Simulation summary

We ran LDA on TiTaMo2Ge2 (space group #99) and found that its mean density of states in a window of roughly ±0.2 eV centred on E_F is 0.708 states/eV per atom.
We ran mBEEF on La2Co2O3S2 (space group #139) (remark: not the ground state) and found that its mean density of states in a window of roughly ±0.2 eV centred on E_F is 0.207 states/eV per atom, its spin polarisation in the vicinity of the Fermi level is -93.34 % and its largest single-site spin moment (m_max) is 2.538 μ_B.
We ran HISS on Ti2TaS5Se (space group P3m1) (at 1.5 GPa) and found that its mean density of states in a window of roughly ±0.2 eV centred on E_F is 0.237 states/eV per atom.
We ran r2SCAN+SOC on TiNbAu (space group #129) (external pressure of 4 GPa) and found that its mean density of states in a window of roughly ±0.2 eV centred on E_F is 0.853 states/eV per atom.